According to r2SCAN, BaMg2As2 (I4/mmm, #139) has a formation energy of -1.12 eV/atom.
According to r2SCAN, CaSn2O5 (Cmcm, #63) has an electron effective mass of 0.31 m_e.
At the r2SCAN level, HfRh2Be (Fm-3m) shows a formation energy of -0.84 eV/atom.
At the r2SCAN level, Bi2Si3O6(BO3)2 (I2_13, #199) shows a volume of 14.0 Å³/atom.
At the r2SCAN+rVV10 level, lithium tetrachloroaluminate (I-4, #82) shows a magnetic moment of 0.00 μB/atom.
At the HSE06 level, post-aragonite strontium carbonate shows a theoretical least direct gap of 6.75 eV.
At the PBEsol level, Na2MgIn4 (I4/mmm, #139) shows a resistivity at 300 K of 11.9 μΩ cm.
According to r2SCAN, MoGeSi (I4mm) has a phonon-limited resistivity at 300 K along the best direction in r2SCAN of 14.67 μΩ cm, a ratio of the highest to the lowest resistivity by direction in r2SCAN of 1.45, a phonon-limited resistivity at 77 K by Ziman's formula in r2SCAN of 1.57 μΩ cm, a rise of the phonon-limited resistivity with temperature at 300 K in r2SCAN of 0.411 % per K, a Drude lifetime of the electrons at 300 K in r2SCAN of 56.2 fs and a plasma energy in r2SCAN of 2.17 eV.
At the r2SCAN+rVV10, for the best-conducting or the mean polarisation level, InSnTe2 (R-3m, #166) shows a photon energy at which transitions between bands give an ε2 of 1 for the best-conducting or the mean polarisation of 0.43 eV and an energy of the lowest plasmon for the best-conducting or the mean polarisation of 14.45 eV.
According to r2SCAN+rVV10, BaCd2I2Br4 (I4/mmm, #139) has a lowest optical vibration at Γ of -39 cm⁻¹ and a highest vibration at Γ, with the longitudinal shift of 196 cm⁻¹.
At the r2SCAN level, tetragonal lead tungstate shows a density of 8.36 g/cm³ and a cohesive energy of 5.78 eV/atom. As measured, it has a density of 8.411 g/cm³ (stolzite, tetragonal, X-ray).
At the PBE level, TaNi4 (I4/m, #87) shows a magnetic moment of 0.00 μB/atom.